Simulation summary

[r²SCAN] ZnNiGe (space group I4/mmm, #139): field gradient Vzz (Ni) = -3.19 ×10²¹ V/m², field gradient's asymmetry (Ni) = 0.00, quadrupole coupling size (Ni) = 12.5 MHz, highest NQR line (Ni) = 6.25 MHz, field gradient Vzz (Zn) = 11.1 ×10²¹ V/m², field gradient's asymmetry (Zn) = 0.75
[r2SCAN+rVV10] SnZrSe3 (space group C2/m, #12): field gradient Vzz (Zr) = 3.11 ×10²¹ V/m², field gradient's asymmetry (Zr) = 0.16, quadrupole coupling size (Zr) = 13.3 MHz, highest NQR line (Zr) = 3.95 MHz, field gradient Vzz (Sn) = -13.2 ×10²¹ V/m², field gradient's asymmetry (Sn) = 0.36
[r²SCAN] KHC3O2 (space group P21/c, #14): field gradient Vzz (K) = 0.67 ×10²¹ V/m², field gradient's asymmetry (K) = 0.33, quadrupole coupling size (K) = 0.981 MHz, highest NQR line (K) = 0.500 MHz, field gradient Vzz (H) = 2.80 ×10²¹ V/m², field gradient's asymmetry (H) = 0.11
[r2SCAN+rVV10] C16H17N (space group P21, #4): field gradient Vzz (N) = -8.09 ×10²¹ V/m², field gradient's asymmetry (N) = 0.77, quadrupole coupling size (N) = 4.00 MHz, highest NQR line (N) = 3.76 MHz